Calculated properties

La2CePuN4 (P2/m) by r²SCAN -> magnitude of the Pu spin magnetic moment with spin-orbit coupling 3.89 Bohr magnetons
Li3CeNp2Se6 (C2/m) by r²SCAN -> magnitude of the Ce spin magnetic moment with spin-orbit coupling 1.05 Bohr magnetons, magnitude of the Np spin magnetic moment with spin-orbit coupling 3.59 Bohr magnetons, net spin moment μS from a spin-orbit calculation 8.75 μB per formula unit
KRuIO6 (P312) by r²SCAN -> magnitude of the Ru spin magnetic moment with spin-orbit coupling 1.15 Bohr magnetons, net spin moment μS from a spin-orbit calculation 2.00 μB per formula unit
Co4 Ni1 Pt2 Rh2 (C2/m, monoclinic) by r²SCAN -> magnitude of the Co spin magnetic moment with spin-orbit coupling 2.17 Bohr magnetons, magnitude of the Ni spin magnetic moment with spin-orbit coupling 0.87 Bohr magnetons, magnitude of the Rh spin magnetic moment with spin-orbit coupling 0.89 Bohr magnetons, magnitude of the Pt spin magnetic moment with spin-orbit coupling 0.38 Bohr magnetons, net spin moment μS from a spin-orbit calculation 11.44 μB per formula unit